Computed values

r2SCAN+rVV10 predicts that the band of the Si-O stretch of O bonded to Mg and Si (one mode per cell) at the reacting site after the step Mg-O-H* + HfCl4 → Mg-O-HfCl3* + HCl (earlier: MgCp2 binds at O-H and loses Cp as CpH, then H2O replaces the grafted group's Cp with OH, releasing CpH) on α-cristobalite SiO2(101) with 4.9 single silanols per nm² (1.6 nm² cell) (remark: not checked against measurements; the product may have lower forms) has an I$_{IR}$ per cell (E ⊥ surface) of 150 km/mol.